First-principles data

Au2In3Sb2P3 in Cm
functional: PBEsol
remark: doubtful: the cell and its end members may not have kept one structure
excess enthalpy over a mechanical mixture of C2/m In3Au2Sb5 and C2/m In3Au2P5: 13.24 meV/atom